Computed values

DFT (r2SCAN) predicts that a SiGeSeTe monolayer of the SnS structure type whose top side carries Si and Te and whose bottom side carries Ge and Se (displacement switched to the zigzag direction, polar lattice kept) (remark: not checked against measurements; the gap closes away from the polar form, so it's sensitive to the k-mesh) has an energy relative to the polar phase of 300.78 meV per 4-atom cell.